crystal, space group, theory, result
CaCuIn, P-62m, r2SCAN, mean net atomic charge of Ca from Bader analysis 1.34 e; mean net atomic charge of Cu from Bader analysis -0.88 e; mean net atomic charge of In from Bader analysis -0.46 e
monoclinic AgPuO4, No. 12, r²SCAN+U, mean net atomic charge of Ag from Bader analysis 1.02 e; mean net atomic charge of Pu from Bader analysis 2.71 e; mean net atomic charge of O from Bader analysis -0.93 e
orthorhombic WNiB, No. 62, r2SCAN, mean net atomic charge of W from Bader analysis 0.98 e; mean net atomic charge of Ni from Bader analysis -0.18 e; mean net atomic charge of B from Bader analysis -0.80 e
tetragonal Ca2Ni3CuP4, No. 115, r2SCAN, mean net atomic charge of Ca from Bader analysis 1.40 e; mean net atomic charge of Ni from Bader analysis -0.05 e; mean net atomic charge of Cu from Bader analysis 0.17 e; mean net atomic charge of P from Bader analysis -0.71 e
hexagonal Zr10Si3Sb3, No. 189, r2SCAN, mean net atomic charge of Zr from Bader analysis 1.10 e; mean net atomic charge of Si from Bader analysis -1.89 e; mean net atomic charge of Sb from Bader analysis -1.77 e
hexagonal Mg5Ga6, No. 193, r2SCAN, mean net atomic charge of Mg from Bader analysis 1.49 e; mean net atomic charge of Ga from Bader analysis -1.24 e
Ba3Sr2Ag3, Cmcm, r2SCAN, mean net atomic charge of Ba from Bader analysis 0.91 e; mean net atomic charge of Sr from Bader analysis 1.02 e; mean net atomic charge of Ag from Bader analysis -1.59 e
orthorhombic TaWTe4, No. 31, r²SCAN+rVV10, mean net atomic charge of Ta from Bader analysis 1.21 e; mean net atomic charge of W from Bader analysis 0.54 e; mean net atomic charge of Te from Bader analysis -0.44 e
monoclinic RhTi4S8, No. 12, r2SCAN, mean net atomic charge of Rh from Bader analysis 0.52 e; mean net atomic charge of Ti from Bader analysis 1.78 e; mean net atomic charge of S from Bader analysis -0.95 e
rhombohedral LuAg3Cl6, No. 148, r²SCAN+rVV10, mean net atomic charge of Ag from Bader analysis 0.63 e; mean net atomic charge of Lu from Bader analysis 2.13 e; mean net atomic charge of Cl from Bader analysis -0.67 e
YNi2Zn2, I4/mmm, r2SCAN, mean net atomic charge of Y from Bader analysis 1.75 e; mean net atomic charge of Ni from Bader analysis -0.64 e; mean net atomic charge of Zn from Bader analysis -0.23 e
monoclinic Cs6I5, No. 12, r²SCAN+rVV10, mean net atomic charge of Cs from Bader analysis 0.76 e; mean net atomic charge of I from Bader analysis -0.83 e
orthorhombic Sr6SbS4, No. 63, r²SCAN+rVV10, mean net atomic charge of Sr from Bader analysis 1.43 e; mean net atomic charge of Sb from Bader analysis -2.06 e; mean net atomic charge of S from Bader analysis -1.55 e
orthorhombic SrLa2Te4, No. 74, r²SCAN+rVV10, mean net atomic charge of Sr from Bader analysis 1.48 e; mean net atomic charge of La from Bader analysis 1.75 e; mean net atomic charge of Te from Bader analysis -1.24 e
orthorhombic Cs2AmBr5, No. 62, r²SCAN+rVV10, mean net atomic charge of Cs from Bader analysis 0.86 e; mean net atomic charge of Am from Bader analysis 1.86 e; mean net atomic charge of Br from Bader analysis -0.72 e
trigonal CaMgAg2Ga2, No. 164, r2SCAN, mean net atomic charge of Ca from Bader analysis 1.42 e; mean net atomic charge of Mg from Bader analysis 1.58 e; mean net atomic charge of Ag from Bader analysis -1.04 e; mean net atomic charge of Ga from Bader analysis -0.46 e
monoclinic K2SnCl6, -, r²SCAN+rVV10, mean net atomic charge of K from Bader analysis 0.88 e; mean net atomic charge of Sn from Bader analysis 2.13 e; mean net atomic charge of Cl from Bader analysis -0.65 e
PrRhSn, P-62m, r2SCAN, mean net atomic charge of Pr from Bader analysis 1.46 e; mean net atomic charge of Rh from Bader analysis -1.26 e; mean net atomic charge of Sn from Bader analysis -0.19 e
trigonal CrSbPoO6, No. 163, r²SCAN+U, mean net atomic charge of Cr from Bader analysis 1.89 e; mean net atomic charge of Sb from Bader analysis 3.06 e; mean net atomic charge of Po from Bader analysis 2.56 e; mean net atomic charge of O from Bader analysis -1.25 e
C6H7AgN2O2S, P21/c, r²SCAN+rVV10, mean net atomic charge of Ag from Bader analysis 0.57 e; mean net atomic charge of C from Bader analysis 0.20 e; mean net atomic charge of O from Bader analysis -1.40 e; mean net atomic charge of N from Bader analysis -1.39 e; mean net atomic charge of H from Bader analysis 0.09 e; mean net atomic charge of S from Bader analysis 3.16 e
elpasolite Cs2LiLaCl6, Fm-3m, r²SCAN+rVV10, mean net atomic charge of Cs from Bader analysis 0.88 e; mean net atomic charge of Li from Bader analysis 0.92 e; mean net atomic charge of La from Bader analysis 2.08 e; mean net atomic charge of Cl from Bader analysis -0.79 e
Pd2CuAu6, C2/m, r2SCAN, mean net atomic charge of Pd from Bader analysis 0.06 e; mean net atomic charge of Cu from Bader analysis 0.44 e; mean net atomic charge of Au from Bader analysis -0.09 e
hexagonal Sr2Mo3As3, No. 187, r2SCAN, mean net atomic charge of Sr from Bader analysis 1.39 e; mean net atomic charge of Mo from Bader analysis 0.48 e; mean net atomic charge of As from Bader analysis -1.40 e
BaInBi2, P4/mmm, r²SCAN+rVV10, mean net atomic charge of Ba from Bader analysis 1.15 e; mean net atomic charge of In from Bader analysis -0.01 e; mean net atomic charge of Bi from Bader analysis -0.57 e
rhombohedral RbPbCo2Cl8, No. 148, r²SCAN+U+rVV10, mean net atomic charge of Rb from Bader analysis 0.89 e; mean net atomic charge of Pb from Bader analysis 1.43 e; mean net atomic charge of Co from Bader analysis 1.25 e; mean net atomic charge of Cl from Bader analysis -0.60 e
cubic SrPd4Bi, No. 216, r2SCAN, mean net atomic charge of Sr from Bader analysis 1.34 e; mean net atomic charge of Pd from Bader analysis -0.39 e; mean net atomic charge of Bi from Bader analysis 0.23 e
monoclinic Bi(IO3)3, No. 14, r2SCAN, mean net atomic charge of Bi from Bader analysis 2.15 e; mean net atomic charge of I from Bader analysis 2.71 e; mean net atomic charge of O from Bader analysis -1.14 e
cubic MnRhZn2, No. 225, r2SCAN, mean net atomic charge of Mn from Bader analysis 0.65 e; mean net atomic charge of Rh from Bader analysis -0.91 e; mean net atomic charge of Zn from Bader analysis 0.13 e
PdSbO4, Pnc2, r2SCAN, mean net atomic charge of Pd from Bader analysis 1.37 e; mean net atomic charge of Sb from Bader analysis 3.07 e; mean net atomic charge of O from Bader analysis -1.11 e
monoclinic Rb2BaSrCl6, No. 14, r²SCAN+rVV10, mean net atomic charge of Rb from Bader analysis 0.87 e; mean net atomic charge of Ba from Bader analysis 1.61 e; mean net atomic charge of Sr from Bader analysis 1.63 e; mean net atomic charge of Cl from Bader analysis -0.83 e
tetragonal MgNi5Ga2, No. 139, r2SCAN, mean net atomic charge of Mg from Bader analysis 1.59 e; mean net atomic charge of Ni from Bader analysis -0.44 e; mean net atomic charge of Ga from Bader analysis 0.30 e
trigonal KHgRhCl6, No. 163, r²SCAN+rVV10, mean net atomic charge of K from Bader analysis 0.87 e; mean net atomic charge of Hg from Bader analysis 0.94 e; mean net atomic charge of Rh from Bader analysis 1.05 e; mean net atomic charge of Cl from Bader analysis -0.48 e